gas-phase reaction HfCp2Cl2 + B(OH)(OSiH3)2 → Hf(OB(OSiH3)2)CpCl2 + CpH, second reactant: a molecular model of boron's hydroxyl; surface modeled: silica | transition-state theory with Eckart tunneling on PBE0-D3(BJ)//ωB97X-D3(BJ) (remark: not checked against measurements; part of the path wasn't followed, so the barrier may be higher) | log10 of the rate constant in cm³ molecule⁻¹ s⁻¹ (100 °C, high-pressure limit) -25.3 | log10 of the rate constant in cm³ molecule⁻¹ s⁻¹ (200 °C, high-pressure limit) -23.5 | log10 of the rate constant in cm³ molecule⁻¹ s⁻¹ (300 °C, high-pressure limit) -22.2 | log10 of the rate constant in cm³ molecule⁻¹ s⁻¹ (400 °C, high-pressure limit) -21.3
the gas-phase addition VOCl3 + H2 → VH(OH)Cl3 | transition-state theory with Eckart tunneling on PBE0-D3(BJ)//ωB97X-D3(BJ) (remark: not checked against measurements; may be far slower at low pressure) | log10 of the rate constant in cm³ molecule⁻¹ s⁻¹ (100 °C, high-pressure limit) -36.8 | log10 of the rate constant in cm³ molecule⁻¹ s⁻¹ (200 °C, high-pressure limit) -31.7 | log10 of the rate constant in cm³ molecule⁻¹ s⁻¹ (300 °C, high-pressure limit) -28.4 | log10 of the rate constant in cm³ molecule⁻¹ s⁻¹ (400 °C, high-pressure limit) -25.9
gas-phase protolysis IrCp(CO)2 + HCl → IrCl(CO)2 + CpH | transition-state theory with Eckart tunneling on PW6B95-D3(BJ)//ωB97X-D3(BJ) (remark: the same calculation in ωB97M-V missed its lab check on rates; a lower saddle may exist) | log10 of the rate constant in cm³ molecule⁻¹ s⁻¹ (100 °C, high-pressure limit) -31.6 | log10 of the rate constant in cm³ molecule⁻¹ s⁻¹ (200 °C, high-pressure limit) -27.8 | log10 of the rate constant in cm³ molecule⁻¹ s⁻¹ (300 °C, high-pressure limit) -25.3 | log10 of the rate constant in cm³ molecule⁻¹ s⁻¹ (400 °C, high-pressure limit) -23.5
gas-phase reaction Al(CH3CH(CH3)O)(CH3)2 + Si(OH)(OSiH3)3 → Al(CH3CH(CH3)O)(CH3)(OH) + Si(CH3)(OSiH3)3, second reactant: a molecular model of a lone silanol; surface modeled: silica | transition-state theory with Eckart tunneling on PW6B95-D3(BJ)//ωB97X-D3(BJ) (remark: not checked against measurements) | log10 of the rate constant in cm³ molecule⁻¹ s⁻¹ (100 °C, high-pressure limit) -22.0 | log10 of the rate constant in cm³ molecule⁻¹ s⁻¹ (200 °C, high-pressure limit) -21.3 | log10 of the rate constant in cm³ molecule⁻¹ s⁻¹ (300 °C, high-pressure limit) -20.9 | log10 of the rate constant in cm³ molecule⁻¹ s⁻¹ (400 °C, high-pressure limit) -20.5